DFT results

We ran hybrid DFT (HSE06) on CuSi₄P₃ in #9 and found that its computed E_gap is 0.83 eV.
When NaTlSe2 in I4/mcm is calculated with HSEsol, the computed E_gap is 1.58 eV.